Calculated properties

## Mg2Zn3S2Se3 (R3m)
GGA-PBEsol results
minimum optical phonon frequency ω_min at the Γ point (imaginary modes negative): 35.55 cm-1
average electronic part of the relative permittivity: 5.876
orientationally averaged refractive index in the long-wavelength limit: 2.424
optical birefringence (extraordinary minus ordinary): -0.066

## Ga2Al2B2Sb5P (C2)
MACE-MPA-0 (machine-learned potential) results
polycrystalline P-wave velocity: 4.516 km/s
transverse acoustic velocity v_T in polycrystalline form: 2.272 km/s
Debye temperature Θ_D from the average sound velocity: 263.2 K